r2SCAN gives BaSrO$_2$ in R$\bar{3}$m, rhombohedral a mass per unit volume of 5.57 g/cm³, a signed distance to the hull of all other phases (positive above) of 23 meV atom⁻¹ and a crystal binding energy relative to isolated atoms of 5.22 eV atom⁻¹.

r2SCAN gives MgCoB in Pnma a mass per unit volume of 4.62 g/cm³, a crystal binding energy relative to isolated atoms of 4.35 eV atom⁻¹ and a DOS at E$_F$ of 0.26 per eV per atom.

r2SCAN predicts that NbMo$_3$Re$_4$ in Im$\bar{3}$m, cubic has a mass per unit volume of 15.11 g/cm³, a crystal binding energy relative to isolated atoms of 6.71 eV atom⁻¹ and a DOS at E$_F$ of 0.80 per eV per atom.

r2SCAN predicts that Mg2CuAl3 in R-3m has a mass per unit volume of 3.16 g/cm³, a signed distance to the hull of all other phases (positive above) of 39 meV atom⁻¹, a crystal binding energy relative to isolated atoms of 3.11 eV atom⁻¹ and a DOS at E$_F$ of 0.38 per eV per atom.

In experiments on Lu2Si2O7 (C2/m), the density is 6.23 g/cm³ (thortveitite type, monoclinic). r2SCAN predicts that thortveitite-type lutetium disilicate has a mass per unit volume of 6.24 g/cm³, a signed distance to the hull of all other phases (positive above) of -20 meV atom⁻¹ and a crystal binding energy relative to isolated atoms of 6.93 eV atom⁻¹.

In the lab, CdZn(SeCN)4 (tetragonal, I-4) shows a density of 3.338 g/cm³ (single crystal, X-ray density). r2SCAN predicts that zinc cadmium selenocyanate (CdZn(SeCN)$_4$) in P1, triclinic has a mass per unit volume of 2.91 g/cm³, a signed distance to the hull of all other phases (positive above) of 405 meV atom⁻¹ and a crystal binding energy relative to isolated atoms of 4.28 eV atom⁻¹.

r2SCAN predicts that Ba2YVO6 in Fm-3m has a mass per unit volume of 6.03 g/cm³, a signed distance to the hull of all other phases (positive above) of 99 meV atom⁻¹ and a crystal binding energy relative to isolated atoms of 6.19 eV atom⁻¹.

r2SCAN gives LiSrAs in P$\bar{6}$m2, hexagonal a mass per unit volume of 3.89 g/cm³, a signed distance to the hull of all other phases (positive above) of 90 meV atom⁻¹ and a crystal binding energy relative to isolated atoms of 3.20 eV atom⁻¹.

r2SCAN gives CaPdCu$_2$Be$_2$ in Cmmm, orthorhombic a mass per unit volume of 5.80 g/cm³, a crystal binding energy relative to isolated atoms of 3.87 eV atom⁻¹ and a DOS at E$_F$ of 0.354 per eV per atom.

r2SCAN+rVV10 gives KNaBiSbSe$_4$ in C2, monoclinic a mass per unit volume of 5.08 g/cm³, a signed distance to the hull of all other phases (positive above) of 51 meV atom⁻¹ and a crystal binding energy relative to isolated atoms of 3.06 eV atom⁻¹.

Experimentally, GeS (amorphous) has a density of 3.31 g/cm³. r2SCAN+D4 predicts that germanium(II) sulfide (GeS) in C2/m, monoclinic has a mass per unit volume of 3.64 g/cm³.

r2SCAN gives CaRhH$_2$ in P4/mmm, tetragonal a mass per unit volume of 5.26 g/cm³, a signed distance to the hull of all other phases (positive above) of 9 meV atom⁻¹, a crystal binding energy relative to isolated atoms of 3.67 eV atom⁻¹ and a DOS at E$_F$ of 0.21 per eV per atom.

r2SCAN predicts that V$_2$RuSi in F$\bar{4}$3m, cubic has a mass per unit volume of 7.37 g/cm³, a signed distance to the hull of all other phases (positive above) of 87 meV atom⁻¹, a crystal binding energy relative to isolated atoms of 5.63 eV atom⁻¹ and a DOS at E$_F$ of 0.56 per eV per atom.

r2SCAN gives BaPd2Sn2 in P4/nmm a mass per unit volume of 7.95 g/cm³, a signed distance to the hull of all other phases (positive above) of -26 meV atom⁻¹, a crystal binding energy relative to isolated atoms of 4.10 eV atom⁻¹ and a DOS at E$_F$ of 0.52 per eV per atom.

r2SCAN+D3 predicts that Na$_3$NbSeS$_3$ in R3m, rhombohedral has a mass per unit volume of 3.07 g/cm³ and a signed distance to the hull of all other phases (positive above) of 16 meV atom⁻¹.

r2SCAN+rVV10 gives YAcNb$_2$O$_8$ in I$\bar{4}$, tetragonal a mass per unit volume of 6.39 g/cm³ and a crystal binding energy relative to isolated atoms of 7.17 eV atom⁻¹.